First-principles data

Cd2NF (space group R-3m) (+0.5% uniaxial strain along [0001]) was studied in DFT (PBEsol), where its average DOS within approximately ±0.2 eV of the Fermi level equals 0.160 states/eV per atom and its ⟨v_F⟩ equals 2.325 10⁵ m/s.
Fe6GaSn (space group P4/mmm) was studied in r2SCAN meta-GGA, where its average DOS within approximately ±0.2 eV of the Fermi level equals 0.414 states/eV per atom, its spin polarisation near the Fermi level equals -1.73 % and its maximum atom-resolved spin moment equals 2.586 Bohr magnetons.
Within DFT (PBE), ordered Sr0.5Ba0.5RuO3 (space group Fm-3m) is found to have an average DOS within approximately ±0.2 eV of the Fermi level of 0.503 states/eV per atom and a spin polarisation near the Fermi level of 3.26 %.
Ga2PdY (space group Cmmm) was studied in r2SCAN meta-GGA, where its average DOS within approximately ±0.2 eV of the Fermi level equals 0.444 states/eV per atom.